{"formula": "Hf2GaN", "sg": "P63/mmc, no. 194", "case": "isolated Rh solute atom", "xc": "r2SCAN", "dilute heat of solution of Rh [eV]": -0.45, "enthalpy of solution of Rh at saturation [eV]": 0.96, "V(cell with one Rh solute) − V(pristine cell) [Å^3]": -0.1}
{"formula": "YHf3N4", "sg": "P63/mmc, no. 194", "case": "isolated Rh solute atom", "xc": "r2SCAN", "dilute heat of solution of Rh [eV]": 0.94, "enthalpy of solution of Rh at saturation [eV]": 1.49, "V(cell with one Rh solute) − V(pristine cell) [Å^3]": 0.4}